Crystal, Case, Theory, Remark, Result
surface reaction CH3C(CH)CH2(a) → CH3C(CH)CH(a) + H(a) on the N termination of ε-TaN(10-11), -, harmonic transition-state theory on rev-vdW-DF2, this method missed its lab check on barriers, "log₁₀ of the forward rate constant kf (s⁻¹) at 200 °C 7.8; log₁₀ of the forward rate constant kf (s⁻¹) at 300 °C 8.8; log₁₀ of the forward rate constant kf (s⁻¹) at 400 °C 9.5; log10(k_rev/s⁻¹) at 300 °C, per site at unit coverages 2.5"
reaction MoH2Cp2* → MoH2(cyclo[CCHCHCHCH])(Cp)* + H* on Mo(110) precovered with 4.6 H per nm², slab cell with a surface area of 1.75 nm², harmonic transition-state theory on RPBE//rev-vdW-DF2, "may be too fast, as any rise to the separated fragments isn't counted", "log₁₀ of the forward rate constant kf (s⁻¹) at 200 °C 3.6; log₁₀ of the forward rate constant kf (s⁻¹) at 300 °C 5.3; log₁₀ of the forward rate constant kf (s⁻¹) at 400 °C 6.4; log₁₀ of the reaction probability per gas-surface collision at 300 °C, without blocking by the layer 0.0"
decomposition of adsorbed CH2C(C)CHC to adsorbed CH2CCHC and adsorbed atomic carbon on the Ru(0001) surface, -, harmonic transition-state theory on RPBE//rev-vdW-DF2, -, "log₁₀ of the forward rate constant kf (s⁻¹) at 200 °C -2.4; log₁₀ of the forward rate constant kf (s⁻¹) at 300 °C 0.4; log₁₀ of the forward rate constant kf (s⁻¹) at 400 °C 2.3; log10(k_rev/s⁻¹) at 300 °C, per site at unit coverages 1.3"
reaction ScCp2* + H* → Sc(Cp)* + CpH* on Al/Sc-terminated Al3Sc(111), -, harmonic transition-state theory on rev-vdW-DF2, "this method missed its lab check on barriers; only an estimate, as no saddle converged", "log10 of the site-normalized forward rate constant in s⁻¹ at unit coverages, 200 °C -2.0; log10 of the site-normalized forward rate constant in s⁻¹ at unit coverages, 300 °C 0.6; log10 of the site-normalized forward rate constant in s⁻¹ at unit coverages, 400 °C 2.4; log10(k_rev/s⁻¹) at 300 °C, per site at unit coverages 8.5"
reaction MoH2Cp2* + H* → MoHCp2* + H2* on Si-terminated hexagonal MoSi2(10-11), -, harmonic transition-state theory on rev-vdW-DF2, this method missed its lab check on barriers, "log10 of the site-normalized forward rate constant in s⁻¹ at unit coverages, 200 °C 3.9; log10 of the site-normalized forward rate constant in s⁻¹ at unit coverages, 300 °C 5.4; log10 of the site-normalized forward rate constant in s⁻¹ at unit coverages, 400 °C 6.5"
Al(N(CH3)2)F* → AlF* + N(CH3)2* on the Al/Co-terminated CoAl(110) surface, -, harmonic transition-state theory on optB88-vdW//rev-vdW-DF2, the same calculation in rev-vdW-DF2 missed its lab check on barriers, "log₁₀ of the forward rate constant kf (s⁻¹) at 200 °C 6.3; log₁₀ of the forward rate constant kf (s⁻¹) at 300 °C 7.3; log₁₀ of the forward rate constant kf (s⁻¹) at 400 °C 8.1; log10(k_rev/s⁻¹) at 300 °C, per site at unit coverages 9.6"
reaction AlH(dmap)* → Al(dmap)* + H* on Al/Ni-terminated NiAl(110), dmap: 1-dimethylamino-2-propoxide, harmonic transition-state theory on optB88-vdW//rev-vdW-DF2, the same calculation in rev-vdW-DF2 missed its lab check on barriers, "log₁₀ of the forward rate constant kf (s⁻¹) at 200 °C 10.7; log₁₀ of the forward rate constant kf (s⁻¹) at 300 °C 11.3; log₁₀ of the forward rate constant kf (s⁻¹) at 400 °C 11.7; log10(k_rev/s⁻¹) at 300 °C, per site at unit coverages 11.5"
reaction Rh(C2H4)2(Cp)* + H* → Rh(C2H4)2* + CpH* on Rh(111), -, harmonic transition-state theory on RPBE//rev-vdW-DF2, "only an estimate, as no saddle converged", "log10 of the site-normalized forward rate constant in s⁻¹ at unit coverages, 200 °C 6.6; log10 of the site-normalized forward rate constant in s⁻¹ at unit coverages, 300 °C 7.8; log10 of the site-normalized forward rate constant in s⁻¹ at unit coverages, 400 °C 8.6; log10(k_rev/s⁻¹) at 300 °C, per site at unit coverages 2.0"
Ni(PF3)_ads → Ni_ads + PF3_ads step on the Si-terminated NiSi2(111) surface, -, harmonic transition-state theory on RPBE//rev-vdW-DF2, -, "log₁₀ of the forward rate constant kf (s⁻¹) at 200 °C 2.6; log₁₀ of the forward rate constant kf (s⁻¹) at 300 °C 4.7; log₁₀ of the forward rate constant kf (s⁻¹) at 400 °C 6.1; log10(k_rev/s⁻¹) at 300 °C, per site at unit coverages 13.1"
CHOH* → HCO* + H* on the Al-terminated θ-CuAl2(001) surface, -, harmonic transition-state theory on RPBE//rev-vdW-DF2, -, "log₁₀ of the forward rate constant kf (s⁻¹) at 200 °C 5.6; log₁₀ of the forward rate constant kf (s⁻¹) at 300 °C 6.9; log₁₀ of the forward rate constant kf (s⁻¹) at 400 °C 7.8; log10(k_rev/s⁻¹) at 300 °C, per site at unit coverages 1.5"
reaction cyclo[CH2CH2CH2CHCHCH]* → chd* + H* on Si-terminated C54-TiSi2(111), "chd: 1,3-cyclohexadiene", harmonic transition-state theory on rev-vdW-DF2, this method missed its lab check on barriers, "log₁₀ of the forward rate constant kf (s⁻¹) at 200 °C 4.7; log₁₀ of the forward rate constant kf (s⁻¹) at 300 °C 6.2; log₁₀ of the forward rate constant kf (s⁻¹) at 400 °C 7.3; log10(k_rev/s⁻¹) at 300 °C, per site at unit coverages 9.4"
surface reaction H2O(ads) + F(ads) → HF(ads) + OH(ads) on Co(0001), -, harmonic transition-state theory on optB88-vdW//rev-vdW-DF2, the same calculation in rev-vdW-DF2 missed its lab check on barriers, "log10 of the site-normalized forward rate constant in s⁻¹ at unit coverages, 200 °C 10.5; log10 of the site-normalized forward rate constant in s⁻¹ at unit coverages, 300 °C 10.7; log10 of the site-normalized forward rate constant in s⁻¹ at unit coverages, 400 °C 10.8; log10(k_rev/s⁻¹) at 300 °C, per site at unit coverages 11.7"
"SiFI(ads) → SiI(ads) + F(ads) on NiSi(010) (Ni/Si termination, b < a < c)", -, harmonic transition-state theory on rev-vdW-DF2, this method missed its lab check on barriers; a much lower path may exist, "log₁₀ of the forward rate constant kf (s⁻¹) at 200 °C 0.3; log₁₀ of the forward rate constant kf (s⁻¹) at 300 °C 2.5; log₁₀ of the forward rate constant kf (s⁻¹) at 400 °C 4.0; log10(k_rev/s⁻¹) at 300 °C, per site at unit coverages 1.0"
CHCC* dissociation into CH* and C2* on W(110), -, harmonic transition-state theory on RPBE//rev-vdW-DF2, -, "log₁₀ of the forward rate constant kf (s⁻¹) at 200 °C 9.8; log₁₀ of the forward rate constant kf (s⁻¹) at 300 °C 10.4; log₁₀ of the forward rate constant kf (s⁻¹) at 400 °C 10.8; log10(k_rev/s⁻¹) at 300 °C, per site at unit coverages -1.4"
CH3NH* → CH3* + NH* on Si-terminated TaSi2(10-12), -, harmonic transition-state theory on optB88-vdW//rev-vdW-DF2, the same calculation in rev-vdW-DF2 missed its lab check on barriers; the surface itself rearranges, "log₁₀ of the forward rate constant kf (s⁻¹) at 200 °C -6.7; log₁₀ of the forward rate constant kf (s⁻¹) at 300 °C -3.1; log₁₀ of the forward rate constant kf (s⁻¹) at 400 °C -0.5; log10(k_rev/s⁻¹) at 300 °C, per site at unit coverages -10.6"